First-principles data

| Formula | Case | Theory | Remark | Thermodynamic charge transition level ε(+1/0) relative to the valence band maximum of monolayer MoS$_{2}$ [eV] |
|---|---|---|---|---|
| extra hydrogen atom in an interstitial position near the boundary between SiO$_{2}$ (amorphous) and MoS$_{2}$ (monolayer) | 0.4 Å from interface 1 on the monolayer MoS$_{2}$ side, q = +1: bonded to 1 O, q = -1: bonded to 1 S | HISS | one site in one model; includes a wider rearrangement of the stack; its depth differs with its charge; the same calculation in HSE06 missed its lab check | 1.68 |